First-principles data

We ran HSE06 on Rh$_{2}$Ga$_{2}$Ge [P-3m1, No. 164] and found that its calculated band gap E$_{g}$ is 0.0 eV. We ran HSE06 on a rock-salt PuSb(001) slab (6.1 Å thin film) and found that its calculated band gap E$_{g}$ is 0.0 eV. When Ta5Pd [P4/mmm] is calculated with PBEsol, the calculated band gap E$_{g}$ is 0.0 eV. We ran HSE06 on Sc4N2O3 [C2/m] and found that its calculated band gap E$_{g}$ is 3.2 eV. When a Nb$_{3}$V$_{5}$(010) slab [Cmmm, No. 65] (11.1 Å thin film) is calculated with PBEsol, the calculated band gap E$_{g}$ is 0.0 eV. We ran HSE06 on an YbH$_{2}$O$_{2}$Cl(010) slab [P2$_{1}$/m, No. 11] (3.5 Å thin film) (remark: doubtful) and found that its calculated band gap E$_{g}$ is 0.3 eV. We ran M11 on K$_{2}$Ag$_{2}$TiS$_{4}$ [P1, No. 1] and found that its calculated band gap E$_{g}$ is 5.9 eV. We ran HSE06 on TaPd [P4/mmm, No. 123] and found that its calculated band gap E$_{g}$ is 0.0 eV. When Mn2GeBr6 [C2/m] is calculated with rVV10, the calculated band gap E$_{g}$ is 1.5 eV. We ran HSE06 on the (010) surface of TaNbNi2Al4 [Cm] (9.4 Å film) and found that its calculated band gap E$_{g}$ is 0.0 eV. We ran r²SCAN on Cs$_{2}$MgCl$_{4}$ [I4/mmm, No. 139] and found that its calculated band gap E$_{g}$ is 5.6 eV. When Sc5Ru4In [P4/mmm] is calculated with HSE06, the calculated band gap E$_{g}$ is 0.0 eV.